## ordered Sn0.5Si0.25Ge0.25 [No. 10], (1+1) SL
r²SCAN results
average distance d_avg from Ge to the 4 nearest atoms: 2.599 Å
average distance d_avg from Si to the 4 nearest atoms: 2.550 Å